HSE predicts that Nowotny–Juza LiMgAs has a Voigt–Reuss–Hill shear modulus of 39.93 GPa, an aggregate Young's modulus Y (VRH) of 94.92 GPa, a single-crystal elastic constant C11 of 102.2 GPa, a single-crystal elastic constant C12 of 25.10 GPa, a single-crystal elastic constant C44 of 40.90 GPa and a ν_VRH of 0.189.
PET-OMat-S (machine-learned potential) predicts that Bi7SbP6Se2 (Cm, No. 8) has a Voigt–Reuss–Hill shear modulus of 17.18 GPa, an aggregate Young's modulus Y (VRH) of 45.01 GPa, a maximum zone-centre vibrational frequency of the computational cell of 259.3 cm⁻¹, a formation energy referenced to the Pm phases of Bi4P3Se and Sb4P3Se of 1.086 meV per atom, a ν_VRH of 0.310 and a vL (polycrystal) of 2.904 km s⁻¹.
PET-MAD-S 1.6 (machine-learned potential) gives MgBe7C4 (P-43m) a Voigt–Reuss–Hill shear modulus of 136.4 GPa, an aggregate Young's modulus Y (VRH) of 322.6 GPa, a maximum zone-centre vibrational frequency of the computational cell of 880.9 cm⁻¹, a formation energy referenced to the Fm-3m phases of Mg2C and Be2C of 161.3 meV per atom, a ν_VRH of 0.182 and a vL (polycrystal) of 11.89 km s⁻¹.
MACE-MPA-0 (machine-learned potential) predicts that ScCuSe2 (P3m1, No. 156) has a Voigt–Reuss–Hill shear modulus of 27.65 GPa, an aggregate Young's modulus Y (VRH) of 72.83 GPa, a single-crystal elastic constant C11 of 110.1 GPa, a single-crystal elastic constant C12 of 51.80 GPa, a single-crystal elastic constant C13 of 39.38 GPa and a single-crystal elastic constant C33 of 115.8 GPa.
PET-MAD-S 1.6 (machine-learned potential) predicts that PbCdSn2Se3S (Cm, No. 8) has a Voigt–Reuss–Hill shear modulus of 16.13 GPa, an aggregate Young's modulus Y (VRH) of 42.05 GPa, a maximum zone-centre vibrational frequency of the computational cell of 195.3 cm⁻¹, a ν_VRH of 0.303, a vL (polycrystal) of 2.972 km s⁻¹ and a transverse sound velocity vt of the polycrystalline aggregate of 1.579 km s⁻¹.
PET-OMat-S (machine-learned potential) predicts that Hf4Fe4Ir2Rh2Al3In (Fmm2, No. 42) has a Voigt–Reuss–Hill shear modulus of 94.10 GPa, an aggregate Young's modulus Y (VRH) of 241.1 GPa, a maximum zone-centre vibrational frequency of the computational cell of 317.3 cm⁻¹, a formation energy referenced to the P-4m2 phases of Hf2Fe2IrRhAl2 and Hf2Fe2IrRhIn2 of 5.955 meV per atom, a ν_VRH of 0.281 and a vL (polycrystal) of 5.091 km s⁻¹.
SevenNet-0 (machine-learned potential) predicts that Hf2ZrTiPd4Ge8 (I4mm) has a Voigt–Reuss–Hill shear modulus of 33.56 GPa, an aggregate Young's modulus Y (VRH) of 92.47 GPa, a maximum zone-centre vibrational frequency of the computational cell of 229.3 cm⁻¹, a formation energy referenced to the P4mm phases of HfTiPd2Ge4 and HfZrPd2Ge4 of 4.828 meV per atom, a ν_VRH of 0.378 and a vL (polycrystal) of 4.342 km s⁻¹.
PET-MAD-S 1.6 (machine-learned potential) predicts that Cs4CuAgAs2 (C2/m) has a Voigt–Reuss–Hill shear modulus of 7.14 GPa, an aggregate Young's modulus Y (VRH) of 18.74 GPa, a maximum zone-centre vibrational frequency of the computational cell of 243.1 cm⁻¹, a formation energy referenced to the Cmcm phases of Cs2AgAs and Cs2CuAs of 3.309 meV per atom, a ν_VRH of 0.311 and a vL (polycrystal) of 2.305 km s⁻¹.